Simulation summary

PW91 gives cubic perovskite sodium antimonate a calculated band gap E$_{g}$ of 0.00 eV. When NaSbO3 (ilmenite, R-3) is measured, the band gap is 3.6 eV. SevenNet-l3i5 (machine-learned potential) gives trigonal CuAu$_{2}$ClBr$_{2}$ (space group P3m1) (remark: doubtful: it includes the strain energy of another functional's geometry) a formation energy per atom of 0.07 eV per atom. SevenNet-0 (machine-learned potential) gives a sheet of Hf2N2IBr a mean in-plane stiffness (2D Young's modulus) of 102.7 N/m. DFT-PBEsol predicts that an isolated sheet of Ga$_{5}$InTe$_{6}$ (both in-plane lattice constants changed by +2.4%) has an electron affinity (EA) of 3.80 eV.